A La substitutional on Ba (La_Ba) in BaZnPF (space group P4/nmm) was studied in HSE06 (remark: further charges may be stable), where its transition level above valence band (+1/0) equals 1.21 eV and its transition level below conduction band (+1/0) equals 0.01 eV.
A Li substitutional on Cd (Li_Cd) in CdSnP₂ chalcopyrite was studied in DD-RSH-CAM, where its transition level above valence band (0/-1) equals 0.03 eV and its transition level below conduction band (0/-1) equals 1.20 eV.
The (101) surface of TiGeO4 (space group I-4m2) (ending in O over Ge, from the bulk band edges) was studied in HSE06, where its ionization energy equals 8.55 eV.
Si on N's site in h-BN (space group P63/mmc) was studied in r2SCAN+rVV10 with HSE06 band edges, where its transition level above valence band (0/-1) equals 3.02 eV and its transition level below conduction band (0/-1) equals 2.50 eV.
Within HSE06, the (110) facet of ordered In₁.₇₅Ga₀.₂₅O₃ (space group C2/c) (top layer InO₂, then Ga₂O₂, from the bulk band edges) is found to have an ionization energy of 7.35 eV.
Within r2SCAN+rVV10 with HSE06 band edges, a native Mg interstitial (Mgᵢ) in ordered Mg₀.₅Zn₀.₅Te (space group I-42d) is found to have a zero phonon line (hole capture at charge +1) of 2.00 eV, a relaxation energy (hole capture at charge +1) of 0.39 eV, an emission peak if radiative (hole capture at charge +1) of 1.60 eV and an emission width at 300 K (hole capture at charge +1) of 0.34 eV.
The (010) surface of La2MgTiO6 (space group P21/c) (ending in 2 O over La, from the bulk band edges) was studied in HSE06, where its electron affinity equals 2.23 eV.
Interstitial H in Sr5Ge2N6 (space group C2/c) was studied in DD-RSH-CAM, where its transition level above valence band (+1/-1) equals 2.59 eV and its transition level below conduction band (+1/-1) equals 0.44 eV.
Within r2SCAN with HSE06 band edges, a Cl substitutional on O (Cl_O) in hexagonal perovskite Ba₅Ta₄O₁₅ (site 6i at 0.16 0.84 0.39) (remark: further charges may be stable) is found to have a unpaired electrons (charge +1) of 0.00 and a unpaired electrons (charge 0) of 1.
A statistically disordered mixed crystal of InTa₀.₃₅Nb₀.₆₅O₄ (space group P2/c) was studied in HSE06, where its calculated band gap with spin-orbit coupling equals 4.91 eV, its calculated least direct gap equals 5.07 eV and its calculated gap bowing equals 0.36 eV.
A N substitutional on Se (N_Se) in chalcopyrite CuInSe₂ was studied in r2SCAN with HSE06 band edges, where its transition level above valence band (0/-1) equals 0.05 eV and its transition level below conduction band (0/-1) equals 0.70 eV.
A random alloy of Zn0.625Mg0.375TiO3 (space group R-3) was studied in r2SCAN, where its mixing energy equals -0.9 meV/atom, its interaction parameter equals -0.018 eV per shared site, its density equals 4.71 g/cm³ and its volume above Vegard's law equals 0.0 %.